According to r2SCAN+rVV10, H2S on substrate-free graphene (associative (non-dissociative) adsorption at 0.77 nm⁻²) has an E_def,surf of 0.00 eV, an adsorbate preparation energy of 0.00 eV, an adsorbate-surface interaction energy E_int at the adsorbed geometry of -0.17 eV, a non-local dispersion part of the adsorption energy of -0.10 eV, a zero-point energy change upon adsorption (ΔZPE) of 0.03 eV and a maximum harmonic frequency of the adsorbate of 2701 1/cm. At the a collision-limit estimate on r2SCAN-D4//PBE0-D3(BJ) level, the gas-phase reaction [La(OSiMe3)3]2 → 2 La(OSiMe3)3 (remark: not checked against measurements) shows a log10 of the upper limit to the high-pressure-limit rate constant (s⁻¹) at 200 °C of -4.5, a log10 of the upper limit to the high-pressure-limit rate constant (s⁻¹) at 300 °C of 0.0 and a log10 of the upper limit to the high-pressure-limit rate constant (s⁻¹) at 400 °C of 3.2. According to ωB97M-V//r2SCAN+rVV10, SiMe3(NEt2) adsorbed on amorphous Si2N2O with 1.7 NH2, 3.4 OH and 3.4 NH per nm² (associative (non-dissociative) adsorption at 0.85 nm⁻²) (remark: not checked against measurements; one small patch, and a learned potential made the glass; the surface is metastable, as it has a lower form) has an adsorbate binding energy Eb (more negative = stronger binding) of -0.85 eV. At the harmonic transition-state theory on RPBE//rev-vdW-DF2 level, the (CH3)3CNH2 + O → CH3C(CH2)(CH3)NH2 + OH reaction with all species adsorbed on Mo(110) shows a 200 °C forward rate constant per site at unit coverages, log10(k/s⁻¹) of -5.4, a 300 °C forward rate constant per site at unit coverages, log10(k/s⁻¹) of -2.4, a 400 °C forward rate constant per site at unit coverages, log10(k/s⁻¹) of -0.3 and a log10 of the reverse rate constant in s⁻¹ at 300 °C, per site at unit coverages of 5.7. According to RPBE//r2SCAN+rVV10, the reaction C5H9O2* + H2O → tBuCOOH + OH* at a full inhibitor layer of pivalic acid (bound by tBuCOOH → C5H9O2* + ½ H2; 3.4 per nm²) on bare copper(111) (in-plane cell area 1.48 nm²) (remark: r2SCAN+rVV10 missed its lab check on layers' densities and losses; a higher saddle may lie on the way) has an activation barrier from the adsorbed state of 0.73 eV and a transition-state energy relative to the separated reactants of 0.52 eV. According to ωB97M(2) with measured sublimation enthalpies, the reaction 1/2 [RuCl2(CO)3]2(g) + HCOOH(g) → Ru(s) + CO2(g) + 3 CO(g) + 2 HCl(g) (remark: the same calculation in ωB97M-V missed its lab check) has a ΔH_rxn(298 K) of 2.36 eV. According to RPBE//rev-vdW-DF2, the reaction Rh(acac)(CO)2* → Rh(CH3C(O)CHC(CH2)O)(CO)2* + H* on Si-terminated MnP-type RhSi(011) (axes b < a < c) (acac: acetylacetonate) (remark: this method puts whole depositions too far uphill) has a reaction energy for separately adsorbed reactants and products of -0.19 eV. At the r2SCAN-D4//ωB97X-D3(BJ) level, the gas-phase electron-impact dissociative ionization e + RhO3 → RhO2⁺ + O + 2e (remark: not checked against measurements) shows a thermodynamic energy threshold E_thr at 0 K of 13.60 eV. According to transition-state theory on rev-vdW-DF2//r2SCAN+rVV10, the reaction O-H* + acetone → O-(acetone·H)* on amorphous Al2O3 film surface with an areal OH density of 7.2/nm² (1.11 nm² surface unit cell, gas-phase pressure of 10 Pa) (remark: this method missed its lab check on sticking probabilities; includes a surface proton's move; one patch of a glass that a learned potential made; the product can fall back, so it assumes a further step that takes 1 s; the slab has a lower form; with estimated vibrations) has a lg(r_net / s⁻¹) per site, competing pathways excluded, T = 150 °C of -17.6, a lg(r_net / s⁻¹) per site, competing pathways excluded, T = 250 °C of -17.2, a lg(r_net / s⁻¹) per site, competing pathways excluded, T = 350 °C of -16.9 and a lg(r_net / s⁻¹) per site, competing pathways excluded, T = 450 °C of -16.7. At the PBEsol on rescaled r2SCAN geometries level, cleavage fracture on a (111) plane decorated with Te_Al substitutional defects in Al in Fm-3m, No. 225 (Te coverage 3.63 atoms nm⁻² or 1 per 4 primitive 1×1 cells, no net cell charge, cleavage through a 2.30 Å interlayer gap) (remark: not checked against measurements; the guests' form in the crystal is probably only metastable) shows a relaxed work of separation W_sep (both surfaces combined) of 0.867 J m-2. According to DFT (r2SCAN), chlorine incorporated on the sulfur sublattice in zinc-blende ZnS in F-43m, No. 216 (global-minimum configuration found for each charge state) (remark: not checked against measurements) has a relaxation volume ΔV_rel of the +1 charge state, Fermi energy at the valence band edge of 8.6 Å³, a relaxation volume at charge +1, Fermi level at the bottom of the conduction band of 18.0 Å³, a dΔE_f/dε for (001) in-plane biaxial strain (positive in tension), q = +1, εF = 0 at the VBM of -34 meV/% and a first derivative of the defect formation energy with respect to tensile strain, [110] uniaxial stress, q = +1, Fermi level pinned at the top of the valence band of -17 meV/%. According to r2SCAN+rVV10, the 4-cation-layer free-standing (100) slab of α-PbO2-structured GeO2 (Pbcn) (indexed with a = 4.3 Å, b = 5.3 Å, c = 4.8 Å, no adsorbates) (remark: the same calculation in HSE06 missed its lab check; the k-mesh can miss a band edge) has an ionisation energy from the bulk band edge (mean of both faces) of 9.24 eV. According to hybrid DFT (HSE06), interstitial Cl in amorphous InGaZnO4 (cooled at 270 K/ps) (at a site where it rests at charge -1 as a chloride ion, with Cl bonded to In at 2.58 Å, In at 2.71 Å, Fermi level at the conduction band minimum, against ½Cl2) (remark: a learned potential made the glass; not checked against measurements; one site in one model) has an E^f (q = -1) of -1.56 eV. According to r2SCAN with HSE06 band edges, cobalt at an interstitial site in Si (remark: a lower state may be missing; a charge may not be stable) has a q_min (lowest stable charge state) of -1 e. According to B2GP-PLYP-D3(BJ)//ωB97X-D3(BJ), gaseous LuI3 (name: lutetium triiodide) (remark: not checked against measurements; probably a little low, as the bonds to iodine come out too short) has a vertical electron affinity of 1.50 eV and an anion VDE of 1.74 eV. According to DFT (r2SCAN), an extra Al atom in amorphous La2Si2O7 (charge +1, mean over cells) (remark: not checked against measurements; a learned potential made the glass; a saddle is unconfirmed; a lower path may be missing) has an overall barrier to travel 10 Å from the most stable position of 3.59 eV. At the DFT (r2SCAN) level, tin incorporated on the arsenic sublattice in CuAu-I Ga0.5Al0.5As (chemically ordered alloy) shows a QTAIM charge of the Sn atom with the defect in the -1 charge state of -1.10 e. At the ωB97M-V//ωB97X-D3(BJ) level, the gas-phase dissociation Ir(MeCp)(CO)⁻ → Ir(CO) + MeCp⁻ (remark: not checked against measurements) shows a reaction energy for dissociation at 0 K of 3.04 eV. According to DFT (r2SCAN), the gallium–vacancy pair in Ir (in the lowest-lying minimum on its diffusion path) (remark: the same calculation in PBEsol missed its lab check) has a trace of the relaxation volume tensor of -5.1 Å³. At the HISS level, a dangling bond on a Si atom back-bonded to three Si, near the interface between SiO2 and Si-strained Si0.75Ge0.25(001) (0.8 Å into the Si0.75Ge0.25 from interface 2, total charge 0, reaction: Si-H + H′2 → Si-H′ + HH′) (remark: one path at one site in one model; the same calculation in HSE06 missed its lab check) shows an initial-state energy relative to the isolated neutral passivated site and gas-phase H2 of 0.28 eV, an energy of the activated complex (ref. charge-neutral passivated site alone and free H2) of 2.93 eV and a product-state energy referenced to the isolated neutral passivated defect and gaseous H2 of 0.27 eV. At the r2SCAN with spin–orbit coupling + Boltzmann transport with a constant mean free path level, MnP-type WP (r²SCAN meta-GGA geometry, axes labelled c, a, b from longest to shortest) (remark: not checked against measurements) shows an orbital MR (B ⊥ I, Bλ = 100 T nm, three-axis average) of 0.95 %, an orbital MR (B ⊥ I, Bλ = 1000 T nm, three-axis average) of 29 %, a longitudinal orbital magnetoresistance Δρ/ρ at Bℓ = 100 T nm, averaged over three axes of 0.46 % and a longitudinal orbital magnetoresistance Δρ/ρ at Bℓ = 1000 T nm, averaged over three axes of 10 %. According to dielectric-dependent range-separated hybrid r2SCAN, Si monovacancy in a free-standing WSi2N4 monolayer (remark: an unsure charge correction; such values missed their lab check) has a (−1/−2) defect level above the top of the valence band of 1.40 eV, a (−1/−2) defect level below the bottom of the conduction band of 1.86 eV and a (-1/-2) charge transition level relative to the vacuum level of -4.40 eV. At the PBEsol on r2SCAN geometries level, an Pt atom occupying an Ta site in amorphous Ta4N5 (site-averaged) (remark: not checked against measurements; a learned potential made the glass; other atoms move most in some hops; some hops don't start from their lowest state; some hops differ from the host atom's; sites were chosen for an easy hop of the host's atom) shows a ΔEa vs Ta self-diffusion, vacancy hop (barrier difference − binding) of 0.17 eV. At the B2GP-PLYP-D3(BJ)//ωB97X-D3(BJ) level, gaseous SiH2FI (name: fluoroiodosilane) (remark: not checked against measurements) shows an adiabatic electron affinity EA_ad of 0.39 eV and an anion VDE of 2.32 eV.